Task: estimate the r²SCANh result for Ni₄SrO₈ [No. 166].
Answer: volume 12.6 Å³/atom

Q: What does OFR2 give for Hf₇As₄ [No. 12]?
A: The volume is 18.8 Å³/atom.

Task: estimate the r2SCAN result for SrIr2Al9 [I41/amd].
Answer: volume 16.8 Å³/atom

Task: estimate the r2SCAN result for ordered In₀.₂₅Al₀.₇₅As [No. 215].
Answer: volume 24.1 Å³/atom

Q: What does r2SCAN give for CrBa₃O₆ [No. 36]?
A: The volume is 20.2 Å³/atom.

Task: estimate the r2SCAN result for VTi₅C₆ [No. 12].
Answer: volume 9.9 Å³/atom

Q: What does r²SCAN+rVV10 give for Sn₄CoLi [No. 140]?
A: The volume is 19.8 Å³/atom.

Task: estimate the r²SCAN+rVV10 result for Cu₂BaSe₃ [No. 11].
Answer: volume 23.1 Å³/atom